We ran PBEsol on the (110) surface of zinc-blende AlP [F-43m] (5.8 Å film) and found that its conduction band minimum below the vacuum level is 5.3 eV. We ran LDA on a sheet of Ge2TeSe and found that its conduction band minimum below the vacuum level is 3.5 eV. We ran LDA on a sheet of Janus PtSSe [P3m1] (2 layers) (remark: doubtful) and found that its conduction band minimum below the vacuum level is 5.6 eV. When orthorhombic magnesium germanium nitride (100) (13.7 Å thick) is calculated with PBEsol, the conduction band minimum below the vacuum level is 3.5 eV. We ran rev-vdW-DF2 on a free-standing 2D crystal of rhombohedral GeSb₂Te₄ (GST124) [R3m, rhombohedral] (1 monolayer) (remark: doubtful) and found that its conduction band minimum below the vacuum level is 4.4 eV. We ran PBE on rhombohedral Ge₂Si₃C₃Sn₂ (11-20) [R3m, rhombohedral] (7.3 Å thick) and found that its conduction band minimum below the vacuum level is 4.3 eV. When a sheet of BN is calculated with PBEsol, the conduction band minimum below the vacuum level is 1.3 eV. We ran PBEsol on trigonal YbMg₂Sb₂ (0001) [P-3m1, trigonal] (7.4 Å thick) (remark: 4f levels left out) and found that its conduction band minimum below the vacuum level is 2.6 eV. We ran LDA on a sheet of SnSi3H and found that its conduction band minimum below the vacuum level is 3.7 eV. When tetragonal silicon disulfide (110) (14.0 Å thick) is calculated with PBE, the conduction band minimum below the vacuum level is 4.3 eV. When tetragonal ordered Al₀.₅Ga₀.₅As (100) [P-4m2, tetragonal] (6.1 Å thick) is calculated with PBE, the conduction band minimum below the vacuum level is 4.9 eV. When trigonal ordered Ga₀.₅Al₀.₅P (11-20) [P3m1, trigonal] (9.7 Å thick) is calculated with PBE, the conduction band minimum below the vacuum level is 4.0 eV. We ran r2SCAN on orthorhombic LaSO (110) [Cmce, orthorhombic] (10.7 Å thick) and found that its conduction band minimum below the vacuum level is 1.6 eV. We ran HSE06@PBE on the (110) surface of GeSiO4 [C2221] (15.2 Å film) and found that its conduction band minimum below the vacuum level is 3.8 eV. When the (001) surface of orthorhombic InI (indium(I) iodide) [Cmcm, orthorhombic] (9.4 Å thick) is calculated with PBE, the conduction band minimum below the vacuum level is 3.4 eV. When monoclinic ordered Cd₀.₅Zn₀.₅Te (010) [Cm, monoclinic] (4.4 Å thick) is calculated with PBE, the conduction band minimum below the vacuum level is 3.2 eV. When a free-standing 2D crystal of Bi₃SbS₆ is calculated with PBE (remark: doubtful), the conduction band minimum below the vacuum level is 4.3 eV. We ran HSE06 on tetragonal ordered Sn₀.₅Ge₀.₅Te (110) [P4/mmm, tetragonal] (12.2 Å thick) and found that its conduction band minimum below the vacuum level is 3.6 eV. When the (11-20) surface of SrHfCO [R3m] (6.9 Å film) is calculated with HSE06@PBE, the conduction band minimum below the vacuum level is 1.8 eV. When trigonal InGaAlN₃ (11-20) [P3m1, trigonal] (8.2 Å thick) is calculated with LDA, the conduction band minimum below the vacuum level is 4.8 eV. We ran optB86b-vdW on rhombohedral InBP₂ (11-20) [R3m, rhombohedral] (5.4 Å thick) and found that its conduction band minimum below the vacuum level is 4.2 eV. We ran PBE on the (11-20) surface of rhombohedral Cs₂O (cesium oxide) [R-3m, rhombohedral] (6.4 Å thick) and found that its conduction band minimum below the vacuum level is 1.6 eV. As measured, Cs2O (R-3m) has an electron affinity of 0.6 eV (n-type). We ran r2SCAN on a free-standing 2D crystal of ordered InTe₀.₅S₀.₅ (remark: doubtful) and found that its conduction band minimum below the vacuum level is 4.0 eV. When a neutral Se(Te) center (site 3 of 8) in a sheet of Bi₅SbSeTe₈ (30-atom supercell) is calculated with PBE+D3(BJ), the conduction band minimum below the vacuum level is 4.5 eV. We ran PBEsol on the (10-11) surface of SrZn2Sb2 [P-3m1] (6.9 Å film) and found that its conduction band minimum below the vacuum level is 3.8 eV. When trigonal ordered Cd₀.₅Zn₀.₅S₀.₅Se₀.₅ (11-20) [P3m1, trigonal] (6.1 Å thick) is calculated with PBEsol, the conduction band minimum below the vacuum level is 4.0 eV. When polar orthorhombic zirconia (100) (5.3 Å thick) is calculated with PW91, the conduction band minimum below the vacuum level is 3.6 eV. When ZrO2 (phase not stated) is measured, the electron affinity is 2.5 eV. When a sheet of Sn3Se2S4 [P-1] (2 layers) is calculated with LDA, the conduction band minimum below the vacuum level is 5.5 eV. We ran r2SCAN on a sheet of CdI2-type MgI2 [P-3m1] (2 layers) and found that its conduction band minimum below the vacuum level is 2.5 eV. When a sheet of Si2AsP [Cm] (1 layer) is calculated with PBE+D3(BJ) (remark: doubtful), the conduction band minimum below the vacuum level is 3.9 eV. We ran PBE on a free-standing 2D crystal of BiSbTe₃ and found that its conduction band minimum below the vacuum level is 4.2 eV. We ran HSE06@PBE on a (110) film of KCl (about 9 Å thick, with Cs for the outermost K) and found that its conduction band minimum below the vacuum level is 0.7 eV.